First-principles data

formula  space group  theory  mean density of states in a window of roughly ±0.2 eV centred on E$_{F}$ [states/eV per atom]
Zr2Al3  Fdd2  hybrid DFT (HSE06)  0.416